First-principles data

formula & case & theory & remark & site-to-site variation (standard deviation) of ΔH$_f$ for the defect with charge +2 [eV] \\
\hline
an O vacancy in amorphous InGaZnO4 & Fermi level at the conduction band minimum, against ½O2 & HISS & a learned potential made the glass; not checked against measurements & 0.64 \\